[r2SCAN meta-GGA] La3Ni8Zn [R3m]: mean Bader charge (La) = 1.19 e, mean Bader charge (Ni) = -0.45 e, mean Bader charge (Zn) = 0.06 e
[r2SCAN meta-GGA] CaIrSn₂ [Cmcm, no. 63]: volume = 22 Å³ per atom
[r2SCAN meta-GGA] C₂ClCsN₂Ni [I4/mmm, no. 139]: electron density of states mass = 7.9 m_e, effective density of conduction states at 300 K = 5.6e+20 per cm³, distance to the next conduction band of its spin = 0.37 eV, hole mass = 2.2 m_e, hole density of states mass = 3.8 m_e, effective density of valence states at 300 K = 1.9e+20 per cm³
[r2SCAN meta-GGA] Pt₂Zn₂Zr [P2₁/m, no. 11]: interband ε2 (0.5 eV) = 43, interband ε2 (0.75 eV) = 36, interband ε2 (1 eV) = 26, interband ε2 (1.25 eV) = 27, interband ε2 (1.5 eV) = 22, interband ε2 (2 eV) = 18
[r2SCAN meta-GGA] LiMnO₆Os [C2, no. 5]: nearest neighbours (Mn–O) = 1.87 Å, nearest neighbours (Os–O) = 1.87 Å, nearest neighbours (Li–O) = 2.09 Å
[r2SCAN meta-GGA] Pd5PtGa2 [Pbam]: electrons per atom (filled shells, Ga 4p) = 2.0, band centre from the Fermi level (filled shells, Ga 4p) = -4.02 eV
[r2SCAN+U] F₇Fe₄O [Cc, no. 9]: computed band gap = 1.1 eV
[r2SCAN meta-GGA] AuGe₄Rb₃ [Pmmn, no. 59]: computed least direct gap = 1.25 eV, computed band gap with spin-orbit coupling = 0.98 eV
[r2SCAN meta-GGA] AlO₆PdSr₂ [I4/m, no. 87]: formation energy = -2.2 eV per atom
[r2SCAN+rVV10] Cs₂LiPa₂Se₆ [C2/m, no. 12]: sizes of spin moments (with spin-orbit coupling, Pa) = 0.41 μB, net spin moment (with spin-orbit coupling) = 0.88 μB per formula unit
[r2SCAN+rVV10] C8H6O4 [P-1]: mean Bader basin volume (C) = 8.6 Å³, mean Bader basin volume (H) = 5.2 Å³, mean Bader basin volume (O) = 15.3 Å³
[r2SCAN meta-GGA] CS₂Te₃Y₆ [C2/m, no. 12]: electrons per atom (filled shells, Y 4d) = 2.1, electrons per atom (filled shells, C 2p) = 3.4, band centre from the Fermi level (filled shells, C 2p) = -2.55 eV, electrons per atom (filled shells, Te 5s) = 1.6, band centre from the Fermi level (filled shells, Te 5s) = -12.28 eV, electrons per atom (filled shells, Te 5p) = 4.6
[r2SCAN meta-GGA] CaIn₆Pt₄ [P-6m2, no. 187]: plasma frequency = 5.05 eV, rms Fermi velocity = 7.24 ×10⁵ m/s, resistivity times mean free path = 15.3 ×10⁻¹⁶ Ω m², lowest plasma frequency = 4.02 eV, highest plasma frequency = 6.66 eV, resistivity times mean free path along best axis = 9.87 ×10⁻¹⁶ Ω m²
[r2SCAN meta-GGA] COSc₄ [Imma, no. 74]: shear modulus = 60.7 GPa, Young's modulus = 152 GPa, Poisson ratio = 0.25, density = 3.52 g/cm³, hydrostatic bulk modulus = 102 GPa, universal anisotropy index = 0.84
[r2SCAN+rVV10] rock-salt terbium monotelluride: interband ε2 (3 eV) = 2.2, interband ε2 (5 eV) = 9.3
[r2SCAN meta-GGA] NbWCr4 [F-43m]: colour CIELAB (L*) = 83, colour CIELAB (a*) = -1, colour CIELAB (b*) = 1, colour CIELAB (C*) = 1
[r2SCAN+U] CaCrO₅Si [C2/c, no. 15]: shear modulus = 76.3 GPa, Young's modulus = 194 GPa, Poisson ratio = 0.27, density = 3.77 g/cm³, hydrostatic bulk modulus = 141 GPa, universal anisotropy index = 1.7
[r2SCAN meta-GGA] Mo₆Se₈Yb [R-3, no. 148]: computed band gap = 0.0 eV [measured: band gap = 0 eV (hR15, a metal, no gap)]
[r2SCAN meta-GGA] AuCuGa [P4₂/mmc, no. 131]: electrons per atom (filled shells, Ga 4p) = 2.3, band centre from the Fermi level (filled shells, Ga 4p) = -3.67 eV
[r2SCAN meta-GGA] CuInSr₂ [Amm2, no. 38]: mean Bader charge (Sr) = 1.27 e, mean Bader charge (Cu) = -1.18 e, mean Bader charge (In) = -1.35 e
[r2SCAN meta-GGA] ZrMnFe [Pm]: states at the Fermi level = 0.62 per eV per atom
[r2SCAN+rVV10] MnPt₂Se₆ [C2/m, no. 12]: mean electron effective mass = 0.80 electron masses
[r2SCAN meta-GGA] As₃Ca₂InNi₄ [P-4m2, no. 115]: formation energy = -0.6 eV per atom
[r2SCAN meta-GGA] Ga₂Mg₂SrZn₂ [R-3m, no. 166] (remark: metallic, and in good metals electrons carry most of the heat): electronic thermal conductivity by Wiedemann Franz at 300 K = 43 W/(m K), bulk over shear modulus = 1.22, longitudinal sound speed = 4.87 km/s, transverse sound speed = 3.05 km/s, mean sound speed = 3.35 km/s, Debye temperature = 361 K, minimum lattice thermal conductivity = 0.80 W/(m K)
[r2SCAN+rVV10] Au₂Bi₂Sb [R-3m, no. 166]: formation energy = 0.0 eV per atom
[r2SCAN meta-GGA] Ag₂PdPt₃S₈ [P2/m, no. 10]: gap slope with pressure = 10.7 meV/GPa, computed gap slope with log volume = -0.95 eV, computed least direct gap slope with log volume = -0.29 eV, hydrostatic bulk modulus = 88.0 GPa
[r2SCAN meta-GGA] Rh₆Sb₃SiSr [P-6m2, no. 187]: field gradient Vzz (Sr) = -1.56 ×10²¹ V/m², field gradient's asymmetry (Sr) = 0.00, quadrupole coupling size (Sr) = 11.5 MHz, highest NQR line (Sr) = 1.92 MHz, field gradient Vzz (Si) = -0.25 ×10²¹ V/m², field gradient's asymmetry (Si) = 0.00
[r2SCAN meta-GGA] KO₂SU [P4mm, no. 99]: quadrupole coupling size (O) = 1.39 MHz, highest NQR line (O) = 0.391 MHz, field gradient Vzz (S) = 4.28 ×10²¹ V/m², field gradient's asymmetry (S) = 0.00, quadrupole coupling size (S) = 7.18 MHz, highest NQR line (S) = 3.59 MHz
[r2SCAN+rVV10] AlAs₂Cs₂K [Ibam, no. 72]: electron density of states mass = 0.21 m_e, effective density of conduction states at 300 K = 2.4e+18 per cm³, distance to the next conduction band = 0.28 eV, hole mass = 1.1 m_e, hole density of states mass = 1.8 m_e, effective density of valence states at 300 K = 6.1e+19 per cm³
[r2SCAN meta-GGA] Ag₂PtZn [P4/mmm, no. 123]: computed band gap = 0.0 eV
[r2SCAN+rVV10] vanadyl phosphate [P4/nmm, no. 129]: electron density of states mass = 4.9 m_e, effective density of conduction states at 300 K = 2.7e+20 per cm³, distance to the next conduction band = 0.00 eV, hole mass = 1.9 m_e, hole density of states mass = 2.1 m_e, effective density of valence states at 300 K = 7.8e+19 per cm³
[r2SCAN+U] CaO₄V₂ [P2₁/m, no. 11]: hole mass (at 15° from c) = 2.0 m_e, hole mass (at 15° from the normal to the bc plane) = 5.7 m_e